{"formula": "K2Ga2Se3", "sg": "C2/m", "xc": "r2SCAN+rVV10", "electron mass (at 4° from a) [m_e]": 0.25, "electron mass (along b) [m_e]": 0.26, "electron mass (at 4° from the normal to the ab plane) [m_e]": 0.40}
{"formula": "C14H8Ag2N8", "sg": "P-1", "xc": "r2SCAN+rVV10", "mean Bader charge (Ag) [e]": 0.66, "mean Bader charge (C) [e]": 0.66, "mean Bader charge (N) [e]": -1.41, "mean Bader charge (H) [e]": 0.10}
{"formula": "Y3SbSe2", "sg": "Immm", "xc": "r2SCAN+rVV10", "interband ε2 (0.5 eV)": 14, "interband ε2 (0.75 eV)": 4.3, "interband ε2 (1 eV)": 1.8, "interband ε2 (1.25 eV)": 1.4, "interband ε2 (1.5 eV)": 1.4, "interband ε2 (2 eV)": 2.2}
{"formula": "SnTe3O8", "sg": "Ia-3", "xc": "r2SCAN shifted to the HSE06 gap", "onset of direct absorption at 10 per μm [eV]": 4.98, "direct absorption at 589 nm [per μm]": 0.00, "efficiency of an ideal solar cell 0.5 μm thick by direct absorption [%]": 0.0}